AlN, defect pair of Ca replacing Al and Ca replacing Al, charge 0, spin 1, about C1 symmetry, nucleus: N with 2 Al at 1.84 to 1.85 Å and 2 Ca at 2.21 to 2.27 Å, with the most spin by PBEsol on HSE06 geometries -> isotropic ¹⁴N hyperfine coupling a 6.52 MHz, axial ¹⁴N hyperfine coupling b (A∥ = a + 2b) 13.8 MHz, quadrupole coupling eQVzz/h of ¹⁴N 4.31 MHz, net spin on the atom (in its Voronoi cell) 0.601 electrons
GaN, defect pair of F replacing N and Li replacing Ga, charge +1, spin 1/2, about Cs symmetry, nucleus: N with 4 Ga at 1.95 to 1.96 Å, 3.0 Å from the atom with the most spin, mean of 2 alike by r2SCAN on HSE06 geometries (remark: in a test radical the isotropic part was over 25% off the all-electron value) -> isotropic ¹⁴N hyperfine coupling a 4.41 MHz, axial ¹⁴N hyperfine coupling b (A∥ = a + 2b) 2.83 MHz